Simulation summary

Si3N4 (trisilicon tetranitride) (P6_3/m), β-Si3N4 prototype, stretched along [2-1-13] with all other strains free to relax; RPBE; true tensile stress (at 15% tensile strain) 37.7 GPa; true tensile stress (at 17.5% tensile strain) 41.7 GPa; true tensile stress (at 18.8% tensile strain) 42.6 GPa; true tensile stress (at 19.4% tensile strain) 42.7 GPa; true tensile stress (at 19.7% tensile strain) 42.3 GPa; true tensile stress (at 20% tensile strain) 29.6 GPa
HfO2 (amorphous), reaction Hf-O + NH3 → Hf-NH2 + H-O of one molecule with one Hf-O bond, one reaction site selected for a low transition state, bond length 3.55 Å, 6 O on the attacked Hf, 3 Hf on the leaving O, angles to that bond at O of 85°, 95° and 126°; r2SCAN on r2SCAN+rVV10 geometries (remark: barely checked against measurements; a learned potential made the glass; other bonds change too; probably about 0.2 eV too low, to judge by coupled cluster on molecules; the search is unsure in glasses with a metal; the attacked bond doesn't fully break; counted from a lower form of the glass); transition-state energy (relative to the free gas and the empty glass) 0.98 eV
ordered Sc0.125Al0.875N (Cm), lanthanum dopant on an aluminum site (LaAl), alloy with ordered site occupancy, 2a crystallographic site with 4 adjacent nitrogen atoms, 1.91 Å away on average; G₀W₀@r2SCAN + r2SCAN relaxation energies (remark: less sure for a partly filled d or f shell; a charge may not be stable; the host's gap may be too narrow; not converged with the cell's size; not checked against measurements); transition level above valence band (0/-1) 5.66 eV
LaAl (Cmcm), a > b > c setting; r²SCAN; lattice constant a 9.472 Å; lattice constant b 7.789 Å; lattice constant c 5.766 Å
aqueous cleavage of the In-N bond of [In(OH)3-NH2]⁻ (a cluster model of InN in an alkali) by water, 3 extra explicit H2O, pure water, hydrolysis reaction; LC-ωPBE-D3(BJ)/SMD//B3LYP-D4 (remark: this method missed its lab check; the metal has fewer neighbors than in many solids, so may react far more easily than its film; the metal may hold too few waters; ωB97M-V's barriers on metals are below measured ones); Gibbs energy barrier at 25 °C (largest rise from the reactants or any minimum reached first) 28.7 kJ/mol; log10 of the Eyring rate per bond in s⁻¹ (25 °C, in pure water) 7.8
amorphous InGaZnO_x (In/Ga/Zn molar ratio 2/2/1), O atom (bonded to 1 In and 2 Ga; 3.76 Å from the defect) at interstitial H (charge -1; as a hydroxyl; nearest metals Ga at 2.7 Å, In at 2.7 Å, In at 2.8 Å, In at 2.9 Å and In at 3.1 Å); HSE06 on r2SCAN geometries (remark: such values missed their lab check; a learned potential made the glass; metals trap two of the electrons, and in HSE06 such forms are almost never as stable as charge +1); quadrupole coupling C_Q of ¹⁷O 4.73 MHz
Zn2SiO4 (amorphous), reaction Si-O + HF → Si-F + H-O of one molecule with one Si-O bond, at a representative 1.65 Å Si–O bond, with the attacked Si coordinated by 4 O, and the leaving O by 1 Si and 2 Zn at 117° and 134° to that bond; transition-state theory on r2SCAN+rVV10 (remark: not checked against measurements; a learned potential made the glass; other bonds change too; the search is unsure in glasses with a metal; the highest of 3 saddles; no tunnelling or back reaction); log10 of the rate per bond in s⁻¹ (in equilibrium with the gas at 1 bar, 400 °C) -1.3; log10 of the rate per bond in s⁻¹ (in equilibrium with the gas at 1 bar, 900 °C) 1.5
the reaction SiCl2* → SiCl* + Cl* on Mo(110) precovered with 14.3 Si per nm², 1.12 nm² cell; optB88-vdW//rev-vdW-DF2 (remark: the same calculation in rev-vdW-DF2 missed its lab check on clean surfaces' barriers); reverse activation barrier from the separately adsorbed products 0.74 eV; energy of the transition state relative to the gas-phase reactant -1.17 eV; energy of the transition state less that on the clean surface, both relative to the gas 1.81 eV
bare Ru(0001) slab, reaction Hf(NMe2)4 → C8H23HfN4* + H* (by C-H scission; Hf(NMe2)4 = tetrakis(dimethylamido)hafnium) at a full inhibitor layer of butanal (bound by butanal → C4H7O* + ½ H2; 3.8 per nm²), cell footprint 1.57 nm², gas pressure set to 10 Pa; transition-state theory on optB88-vdW//r2SCAN+rVV10 (remark: not checked against measurements; with estimated vibrations); Arrhenius activation energy of the reaction from the adsorbed state (250 °C) 1.15 eV; log10 of the rate constant of the reaction from the adsorbed state in s⁻¹ (250 °C) -2.5; log10 of the reaction probability per collision (250 °C) -13.6
near-interface H interstitial in Si4O5N2/Si(001), 1.3 Å into Si from interface 1, 1 Si bonds at q = +1, 1 Si bonds at q = -1; TASK (remark: one site in one model; includes a wider rearrangement of the stack; not converged with the cell's size; its depth differs with its charge; the same calculation in HSE06 missed its lab check); transition level above valence band of Si (+1/-1) 0.15 eV
amorphous InGaZnO4, H atom (neighbours Ga at 1.60 Å (which has 3 O); nearest O at 2.62 and 2.77 Å) at an O vacancy holding one H (charge 0; as H on metal; the missing O was bonded to 1 In, 1 Ga and 1 Zn; nearest metals Ga at 1.8 Å, In at 2.0 Å, Zn at 2.5 Å, Zn at 2.8 Å and Ga at 3.6 Å); HSE06 on r2SCAN geometries (remark: not checked against measurements; a learned potential made the glass; it may ionize in a larger cell; this form is never the stable one in HSE06); isotropic ¹H hyperfine coupling 97 MHz; principal ¹H hyperfine value (smallest in size) 92.0 MHz; principal ¹H hyperfine value (middle in size) 94.0 MHz; principal ¹H hyperfine value (largest in size) 104 MHz
hydrogenated amorphous silicon-carbon alloy (a-SiC:H) with 42 at.% H (model composition Si40C44H60), reaction Si-Si + HF → Si-F + H-Si of one molecule with one Si-Si bond, lowest obtained in a survey of bonds of the same type; r2SCAN+rVV10 (remark: this method missed its lab check on reaction energies; the glass is a bond-switching model); reaction energy (from the free gas and the empty glass, negative if favourable) -2.19 eV